rutile germanium(IV) oxide, complex of a N-for-O substitution and an Al-for-Ge substitution / HSE06 / metastable (2+/+) defect level above the top of the valence band: 1.23 eV / metastable (2+/+) defect level below the bottom of the conduction band: 2.51 eV / metastable (+/0) defect level above the top of the valence band: 1.21 eV / metastable donor ionization energy (+/0): 2.52 eV / metastable acceptor ionization energy (0/−): 0.55 eV / metastable (0/−) defect level below the bottom of the conduction band: 3.19 eV
tungsten(IV) telluride (WTe2) in Pmn2_1 / r2SCAN+rVV10 / monolayer thickness between outermost atomic centers: 4.15 Å / bulk interlayer spacing: 7.19 Å / shortest interatomic distance between layers: 4.06 Å
tin(II) tetraborate (SnB4O7) in Pmn2_1, In-for-Sn substitution / DD-RSH-CAM / (+/0) defect level above the top of the valence band: 1.95 eV / donor ionization energy (+/0): 3.94 eV / acceptor ionization energy (0/−): 2.84 eV / (0/−) defect level below the bottom of the conduction band: 3.05 eV
dimagnesium tricarbide (Mg2C3) in C2/m, N-for-C substitution, 4i site, fractional coordinates 0.2, 0, 0.24, growth regime where this defect forms most readily / r2SCAN with HSE06 band edges / formation energy in the +1 charge state with the Fermi level at the valence band maximum: -0.23 eV / formation energy in the -1 charge state with the Fermi level at the valence band maximum: 3.64 eV